Calculated properties

crystal  case  method  remark  result
free-standing (001) slab of monoclinic (P21/c) HfO₂ with 6 cation layers  bare slab, in-plane cell relaxed, areas from the unrelaxed cell  one-shot HSE06 on r2SCAN+rVV10 orbitals and geometries  this method missed its lab check; the k-mesh can miss a band edge  ionisation energy (from the bulk band edge, mean of both faces) 8.79 eV
a free-standing (001) film of 6 cation layers cut from tetragonal (P42/nmc) ZrO2  indexed on a 3.6 × 3.6 × 5.2 Å cell, with 1 × (3 O replaced by 2 N) on each face per 26 Å² cell  one-shot HSE06 on r2SCAN+rVV10 orbitals and geometries  not checked against measurements; it may have no barrier to the lower form; only metastable; the k-mesh can miss a band edge  ionisation energy (mean of both faces) 5.54 eV; electron affinity (mean of both faces) 2.52 eV; calculated band gap (counting any surface states) 3.01 eV
isolated slab with 6 metal-atom layers built from bulk ferroelectric Pca21 Hf₀.₅Zr₀.₅O₂ in the (101) orientation  c as the polar axis, Hf layers alternating with Zr layers, 37 Å² surface cell with 1 H⁺ bound to the negative side and 1 OH⁻ to the positive side  HSE06 on r2SCAN+rVV10 geometries  not checked against measurements; sensitive to the arrangement of H; the k-mesh can miss a band edge  ionisation energy (polarization's positive face) 6.93 eV; ionisation energy (polarization's negative face) 6.84 eV; electron affinity (polarization's positive face) 1.50 eV; electron affinity (polarization's negative face) 1.41 eV; calculated band gap (counting any surface states) 5.43 eV